DFT results

Formula, Space group, Theory, Spectral reflectance R(λ) at 450 nm [%], Spectral reflectance R(λ) at 550 nm [%], Spectral reflectance R(λ) at 633 nm [%], Spectral reflectance R(λ) at 650 nm [%]
ScPt2Zn, I4/mmm, r²SCAN, 49, 49, 58, 60
Ni3Si2, Fdd2, r²SCAN, 49, 50, 55, 55
ScPdGe, P-6m2, r²SCAN, 46, 51, 62, 62
Y3Sb2Se, Immm, r2SCAN+rVV10, 35, 34, 30, 30
RuPt2Sn4, R-3m, r²SCAN, 54, 50, 50, 50
La2ScPd4Sn3, P-4m2, r²SCAN, 39, 46, 49, 51
Ti8C4N, R-3m, r²SCAN, 40, 42, 50, 52
HfFeNi4, F-43m, r²SCAN, 50, 62, 69, 69
Mn2PtZn, F-43m, r²SCAN, 40, 46, 46, 47
YTa2Si2, I4/mmm, r²SCAN, 50, 51, 54, 54
Pd2GeAs, Pmc21, r²SCAN, 51, 55, 57, 57
GaGeTe3, Cmc21, r2SCAN+rVV10, 46, 37, 37, 37
SrZn2InAl, I4mm, r²SCAN, 53, 58, 56, 54
Ba3(CN2)2, Immm, r²SCAN, 21, 31, 37, 38
TiRh4, I4/m, r²SCAN, 72, 71, 73, 74
Co3Ni, Cmmm, r²SCAN, 60, 60, 65, 66
ScInAl2, P4/mmm, r²SCAN, 64, 66, 63, 62
InSn4, Cmmm, r²SCAN, 88, 87, 83, 83
LaPd3Ge, Cmcm, r²SCAN, 50, 46, 52, 53
Ca2IrAuN, P4/mmm, r²SCAN, 53, 54, 56, 57
Ta7Nb9, Pm-3m, r²SCAN, 50, 45, 49, 53
Sr2AlSi, Amm2, r²SCAN, 42, 36, 49, 49
La2Ir2In, C2/c, r²SCAN, 48, 49, 51, 52
V2CoNi, P4/mmm, r²SCAN, 59, 62, 61, 61
CaLa2MgIr, P4/mmm, r²SCAN, 46, 57, 54, 54
YPt7Bi2P2, I4/mmm, r²SCAN, 59, 60, 58, 59
Ba2TiNbO6, Fm-3m, r2SCAN+U, 12, 8, 4, 3
IrAuB, Fddd, r²SCAN, 48, 49, 53, 52
MgRh2Zn3, P21/m, r²SCAN, 47, 57, 59, 59
LaMg3Zn2, C2/m, r²SCAN, 58, 65, 63, 62
Mg2Pd3Pt4, C2/m, r²SCAN, 61, 64, 66, 66
Sc4GaC2Sb, P-6m2, r²SCAN, 42, 50, 55, 56